Calculations on YGe(010) [Cmcm]/CaSO₄(100) [Cmcm] with r²SCAN+rVV10 yield a shortest distance across of 2.38 Å and an interface dipole of 0.05 eV.